DFT results

| compound | symmetry | case | theory | result | measured |
|---|---|---|---|---|---|
| Ge2N2O | Cmc21, #36 | +2% [010] uniaxial strain | DFT-PBEsol | minimum optical phonon frequency ω_min at the Γ point (imaginary modes negative) 137.0 cm^-1; average high-frequency dielectric constant 4.159; static refractive index n(0) averaged over directions 2.039 | Ge2N2O (phase not stated): refractive index = 1.8 (film, GeO2 layer nitrided by long ammonia anneal) |
| MgI2 | R-3m | - | PET-MAD-S 1.6+D3(BJ) (machine-learned potential) | minimum optical phonon frequency ω_min at the Γ point (imaginary modes negative) 65.57 cm^-1 | - |
| ordered Mg0.6Hg0.4Se | I-4m2, #119 | - | DFT-r2SCAN | minimum optical phonon frequency ω_min at the Γ point (imaginary modes negative) 16.34 cm^-1 | - |
| AlGa3P2Sb2 | Pmm2, #25 | - | DFT-r2SCAN | minimum optical phonon frequency ω_min at the Γ point (imaginary modes negative) 56.39 cm^-1 | - |
| La4S2TeSeH4 | C2/m | +0.75% biaxial strain in the (010) plane | DFT-r2SCAN | minimum optical phonon frequency ω_min at the Γ point (imaginary modes negative) 80.39 cm^-1; average high-frequency dielectric constant 7.279; static refractive index n(0) averaged over directions 2.698 | - |
| HgPb2STe2 | P-3m1, #164 | - | PET-OMat-S (machine-learned potential) | minimum optical phonon frequency ω_min at the Γ point (imaginary modes negative) 23.87 cm^-1 | - |
| HgZn3SSe3 | Cm | - | DFT-r2SCAN | minimum optical phonon frequency ω_min at the Γ point (imaginary modes negative) 27.53 cm^-1 | - |
| TlK2Cl3 | Immm, #71 | biaxially strained by +1.5% in the (100) plane, cell otherwise fixed | DFT-HSE06 | minimum optical phonon frequency ω_min at the Γ point (imaginary modes negative) 38.60 cm^-1 | - |